[Ga(C10H8N2)(H2O)4]3+ (solvent: water), octahedral, singlet, ligand bound by 2 ring N; ligand, in any protonation state: 2,2′-bipyridine by ωB97M-V/SMD//B3LYP-D4 with no outer waters -> lowest Wiberg bond order from Ga to the ligand's ring N 0.44, highest Wiberg bond order from Ga to the ligand's ring N 0.45, lowest Ga–OH2 Wiberg bond index 0.38, highest Wiberg bond index (WBI) between Ga and a coordinated water molecule 0.40